According to LDA, layered hexagonal AlN doped with 16.7 cat% La, held flat (epitaxially strained to the (0001) plane of the wurtzite phase at +2% biaxial strain, single Al40La8N48 SQS) (remark: not checked against measurements) has an energy relative to the wurtzite film of 327.7 meV per formula unit.